DFT results

Within DFT (r2SCAN), cubic NbN (niobium nitride) [F-43m, No. 216] is found to have a ρ_calc of 7.61 g/cm3, an atomization energy per atom of 6.76 eV per atom and a DOS at the Fermi level of 0.416 per eV per atom. In the lab, NbN (NaCl type, Fm-3m) shows a cohesive energy of 7.405 eV per atom. In the lab, NbN (cubic, Fm-3m) shows a density of 8.47 g/cm³ (298 K).
rhombohedral KCaF3 (potassium calcium fluoride) [R3c, No. 161] was studied in DD-r2SCANH, where its computed VBM–CBM gap equals 12.67 eV. Measurements on KCaF3 (Pnma) find a band gap of 10.86 eV.
Within DFT (r2SCAN), hexagonal Cs2CdGe [P63/mmc, No. 194] is found to have a formation energy of -0.10 eV per atom.
Within DFT (PBE), Pr2Zn6Ge3 [P-62m] is found to have a ρ_calc of 7.00 g/cm3, an E_hull (compound itself excluded from the hull) of -16 meV atom⁻¹ and a DOS at the Fermi level of 0.14 per eV per atom.
Within DFT (r2SCAN), BaHg2As2 [P-3m1] is found to have an incompressibility of 48 GPa.
Within DD-RSH-CAM with spin-orbit coupling, monoclinic CaCdB2O5 [Pc, No. 7] is found to have a computed minimum direct energy gap less the fundamental gap with the dielectric-dependent range-separated hybrid DD-RSH-CAM of 0.00 eV.
orthorhombic ScCrB4 [Pbam, No. 55] was studied in DFT (r2SCAN), where its volume equals 9.0 A^3/atom.
triclinic Li2CoFe3O8 [P-1, No. 2] was studied in r2SCAN+U, where its formation energy equals -1.59 eV per atom.